RPBE run on magnesium at a Σ3 (112)[1-10] symmetrical tilt grain boundary in face-centered cubic aluminum, solute coverage of 1.28 nm⁻² (remark: the same calculation in r2SCAN missed its lab check) finished: min. E_seg, E(most stable segregation site) − E(most stable site in bulk Al) = -0.21 eV